DFT results

Crystal & Symmetry & Functional & Result \\
\hline
Nb₆SnAs & F4₁32, No. 210 & DFT (r2SCAN) & α²F-weighted log-average phonon energy from r2SCAN 17.6 meV; intrinsic London penetration depth calculated with r²SCAN 107 nm; intrinsic coherence length ξ0 from r²SCAN 13 nm; relative spread of the superconducting gap Δk across the Fermi surface in r2SCAN 26 %; twice the first moment of the Eliashberg function α²F(ω) in r2SCAN 356 meV²; Bc(0 K) 174 mT \\
BeNbTe & Cmcm, No. 63 & DFT (r2SCAN) & α²F-weighted log-average phonon energy from r2SCAN 15.8 meV; intrinsic London penetration depth calculated with r²SCAN 71 nm; intrinsic coherence length ξ0 from r²SCAN 60 nm; relative spread of the superconducting gap Δk across the Fermi surface in r2SCAN 77 %; twice the first moment of the Eliashberg function α²F(ω) in r2SCAN 488 meV² \\
Zr₂O & P-3m1, No. 164 & DFT (r2SCAN) & α²F-weighted log-average phonon energy from r2SCAN 24.3 meV; intrinsic London penetration depth calculated with r²SCAN 54 nm; intrinsic coherence length ξ0 from r²SCAN 3816 nm; twice the first moment of the Eliashberg function α²F(ω) in r2SCAN 294 meV² \\
Ba₃Ga₂Ge₄ & P31m, No. 157 & DFT (r2SCAN) & α²F-weighted log-average phonon energy from r2SCAN 8.2 meV; intrinsic London penetration depth calculated with r²SCAN 91 nm; intrinsic coherence length ξ0 from r²SCAN 50 nm; relative spread of the superconducting gap Δk across the Fermi surface in r2SCAN 49 %; twice the first moment of the Eliashberg function α²F(ω) in r2SCAN 108 meV² \\